First-principles data

Compound	Space group	Case	Theory	Calculated Eg [eV]
HgZn2SSe2	Cm	-	HISS	1.8
GaS2	P-1	freestanding sheet, thickness 1 layer	HISS	2.8
ZrTiTa3Si4	P21	-	HSE12s	0.0
Ti4Ru5Ge	P4/mmm	(101) surface, 9.0 Å film	HISS	0.0